An O atom (bonded to 1 In, 1 Ga and 1 Zn; 2.87 Å from the defect) at an O vacancy (charge +2; the missing O was bonded to 1 In, 1 Ga and 2 Zn; nearest metals Zn at 2.1 Å, Zn at 2.3 Å, In at 2.5 Å, Zn at 3.0 Å and Ga at 3.1 Å) in melt-quenched amorphous InGaZnO₄ (quench rate 3 K/ps) was studied in LAK on r²SCAN geometries (remark: such values missed their lab check; a learned potential made the glass; includes a lasting rearrangement of the glass), where its nuclear quadrupole coupling constant C_Q of ¹⁷O equals 4.47 MHz.